{"compound": "Ag2TeS2Se", "space_group": "Cmc21", "system": "(010) surface, 12.6 Å film", "method": "LDA", "VBM depth below vacuum [eV]": 5.74}
{"compound": "ZnWN₂(112̄0)", "space_group": "P6₃/mmc", "system": "film 5.8 angstroms in thickness", "method": "LDA", "VBM depth below vacuum [eV]": 4.23}